DFT results

Crystal; Symmetry; System; Theory; Substitution energy [eV]
NiCuAl3; P3m1; Pd substituting for Ni (site 3 of 3), 1 in 9; MACE-MPA-0 (machine-learned potential); -0.22
α-gold monoselenide; C2/m; P_Se (site 1 of 2), 1-in-12 replacement; r2SCAN+D3(BJ); 0.82
Ba2O6ScTa; P4/mmm; N_O (next to 1 Ta), 1-in-24 replacement; PBE; 5.44
Ge2O8TiZr; Immm; Bi_Ge, 1-in-6 replacement; PBE; 2.55